First-principles data

Compound, Space group, System, Functional, Remark, Substitution energy [eV]
MoNb5Ti2, No. 139, "tantalum-on-niobium substitution (Ta_Nb) (14-fold site), site fraction 1/20", rev-vdW-DF2, doubtful: it includes the strain energy of another functional's geometry, 0.00
InSc3Y2N6, No. 10, "arsenic-on-nitrogen substitution (As_N) (next to 4 Sc and 2 Y), site fraction 1/12", SevenNet-l3i5 (machine-learned potential), -, 2.86
LaCu2Sb2Se2O4, Fmmm, "Ni substituting for Cu, 1 in 6", r²SCAN+rVV10, -, 0.11
Ti2MoC3, Pnma, "Hf substituting for Ti (site 1 of 2), 1 in 16", hybrid DFT (HSE06), -, 0.41
Al12W, No. 204, "rhodium-on-tungsten substitution (Rh_W), site fraction 1/4", PET-OMat-S (machine-learned potential), -, -1.20
chalcopyrite cadmium germanium arsenide, No. 122, "tungsten-on-germanium substitution (W_Ge), site fraction 1/8", DFT (LDA), doubtful: it includes the strain energy of another functional's geometry, 2.36
AlCu2AuS4, No. 121, "zinc-on-aluminum substitution (Zn_Al), site fraction 1/4", hybrid DFT (HSE06), -, 2.01
Cu4PtTi, No. 216, "hafnium-on-titanium substitution (Hf_Ti), site fraction 1/4", r²SCAN-L, doubtful: it includes the strain energy of another functional's geometry, -0.74
MnLa4OSe6, No. 186, "antimony-on-selenium substitution (Sb_Se) (5-fold site), site fraction 1/12", hybrid DFT (HSE06), doubtful: it includes the strain energy of another functional's geometry, 2.93
Mg4YAu5, P4/mmm, "Al substituting for Mg (next to 8 Au and 6 Mg), 1 in 16", DFT-PBEsol, -, 0.27
In5NiMg, No. 123, "silver-on-magnesium substitution (Ag_Mg), site fraction 1/4", DFT-PBEsol, -, 0.53
platinum diselenide (PtSe2), -, "gallium-on-platinum substitution (Ga_Pt) in a sheet, site fraction 1/12", DFT (r2SCAN), -, 0.55
LaKSiS4, No. 4, "calcium-on-potassium substitution (Ca_K), site fraction 1/4", hybrid DFT (HSE06), doubtful: it includes the strain energy of another functional's geometry, 1.04
Y4C5, No. 55, "zirconium-on-yttrium substitution (Zr_Y) (5-fold site), site fraction 1/16", DFT-PBEsol, -, -0.64
Ba2AuGa3Al4, P-4m2, "La substituting for Ba, 1 in 8", DFT-PBEsol, -, -0.58
Bi2FeZr6, No. 157, "tin-on-bismuth substitution (Sn_Bi), site fraction 1/6", OFR2, doubtful: it includes the strain energy of another functional's geometry, -0.20